InSiTe3 [P-31m] was studied in r2SCAN+rVV10, where its computed band gap equals 0.65 eV.
Within r²SCAN, the (10-1) monoclinic Sc6Zr2N surface [No. 15] is found to have a work function Φ of 3.45 eV.
Cu2TiSe3 [C2/m] was studied in r²SCAN, where its D_calc equals 5.83 g/cm3, its signed distance to the hull of all other phases (positive above) equals -2 meV atom⁻¹ and its crystal binding energy relative to isolated atoms equals 4.11 eV per atom.
Within r2SCAN+rVV10, the (0001) rhombohedral LiGe3SbTe5 surface [No. 160] is found to have an E_surf of 0.40 J/m^2.
orthorhombic W3O8 [No. 65] was studied in r²SCAN, where its rigidity modulus equals 142 GPa and its E-modulus equals 367 GPa.
The (10-10) surface of Hf3GeC2 [P63/mmc] was studied in r²SCAN, where its E_surf equals 2.00 J/m^2.
Nb2Te2S [P21/m] was studied in r2SCAN+rVV10, where its net spin moment equals 0.00 μ_B/atom.
Within r2SCANh, rhombohedral YBi16Sc15O48 [No. 146] is found to have a bandgap calculated with spin–orbit coupling (SOC) of 3.89 eV, a D_calc of 7.26 g/cm3 and a signed distance to the hull of all other phases (positive above) of 38 meV atom⁻¹.
Within a hydrogen-like model (on r2SCAN+rVV10's band mass), N_Se in orthorhombic ordered CdTe0.75Se0.25 [No. 25] (remark: a hydrogen-like estimate) is found to have an acceptor transition level relative to the valence band maximum of 0.04 eV and a min(ET − EV, EC − ET) for the deepest defect level of 0.04 eV.
monoclinic CuSn2Sb3 [No. 9] (compare: mixture) was studied in LDA against the same mixture relaxed again, where its LDA decomposition energy (compound minus competing-phase mixture) equals 85 meV atom⁻¹.
Within r2SCAN+U, F_i in monoclinic Ba5Co4MnO14 [No. 4] is found to have a binding energy (BE) of one additional F atom of 2.09 eV, a ΔV on adding one F atom of -0.3 Å³ and a change in total magnetic moment of the cell on adding one F atom of 1 μ_B.
orthorhombic Ca3C3Cl2 [No. 63] was studied in r2SCAN+rVV10, where its rigidity modulus equals 28 GPa and its E-modulus equals 73 GPa.
Within r²SCAN, the (211) surface of V6ReGa [Pm-3] is found to have a work function Φ of 4.23 eV.
tetragonal TlAg3Cu4Al8Te16 [No. 82] was studied in HSEsol, where its heat of formation equals -0.43 eV per atom.
Within HSE, monoclinic trizinc diarsenate [No. 14] is found to have a computed band gap of 4.38 eV.
the (121) tetragonal Co4Ir surface [No. 87] was studied in RPBE, where its ΔE_H (RPBE) equals -0.40 eV, its adsorption energy of OH calculated with the RPBE functional equals -0.05 eV and its RPBE-calculated ΔE_ads(H) − ΔE_ads(OH) equals -0.36 eV.
orthorhombic CaAgVO4 [No. 62] was studied in r2SCAN+U, where its heat of formation equals -2.35 eV per atom.
Within r2SCAN+rVV10, monoclinic OsPtSb6 [No. 12] is found to have a volume per atom of 25.5 Å^3/atom.
The (211) surface of TmCu4Ge2 [P42/mnm] was studied in r²SCAN, where its adsorption energy of the undissociated H2O molecule with the r²SCAN meta-GGA equals -1.15 eV.
Within r²SCAN, the (0001) hexagonal Pb5Ta3O12F surface [No. 176] is found to have an adsorption energy of the undissociated H2 molecule with the r²SCAN meta-GGA of -0.06 eV.
monoclinic Ca2Ir3O8 [No. 12] was studied in r²SCAN, where its computed band gap equals 0.32 eV.
Within r2SCAN+rVV10, Cs2Ge2S5 [C2/c] is found to have a D_calc of 3.39 g/cm3, a signed distance to the hull of all other phases (positive above) of -43 meV atom⁻¹ and a crystal binding energy relative to isolated atoms of 3.74 eV per atom.
orthorhombic YCo3 [No. 63] was studied in r²SCAN, where its D_calc equals 7.51 g/cm3, its signed distance to the hull of all other phases (positive above) equals 39 meV atom⁻¹, its crystal binding energy relative to isolated atoms equals 4.67 eV per atom and its D(EF) equals 0.65 per eV per atom.
monoclinic pentasodium triphosphate [No. 15] was studied in r²SCAN, where its separation between the STH level and the top of the valence band equals 2.78 eV and its self-trapping energy EST of a hole equals 1.184 eV.
Within GGA-PBEsol, the (103) orthorhombic HfZnAl surface [No. 74] is found to have an E_surf of 1.99 J/m^2.
Measurements on ZnGa2Te4 (I-4) find a band gap of 1.35 eV (defect chalcopyrite, 298 K, structure assignment uncertain). Within HSE, defect chalcopyrite zinc gallium telluride is found to have a computed lowest direct bandgap of 1.94 eV and a bandgap calculated with spin–orbit coupling (SOC) of 1.57 eV.
Within an optimally tuned hybrid (PBE-based), monoclinic Cd3Ta2O8 [No. 15] is found to have a tuned short-range Fock exchange fraction α of 23.4 % and a position variance ⟨r²⟩ − ⟨r⟩² of the tuning Wannier function of 1.41 Å².
rhombohedral Sc3IrO6 [No. 148] was studied in derived from HSE06, and from the study of doping limits (r2SCAN, against HSE06's band edges), where its energy span from the hole-doping limit to the electron-doping limit equals 2.74 eV.
Within r²SCAN, the (111) orthorhombic Fe14CoGe surface [No. 65] is found to have an E_surf of 2.38 J/m^2.
Within r2SCAN+rVV10, the (100) tetragonal Sc2Au2Sn surface [No. 127] is found to have an E_surf of 1.43 J/m^2.
CsDyCdTe3 [Cmcm] was studied in r2SCAN+rVV10, where its volume per atom equals 36.8 Å^3/atom.
Within r²SCAN, triclinic Nb48C16As [No. 1] (spin polarization neglected) is found to have a volume per atom of 15.4 Å^3/atom.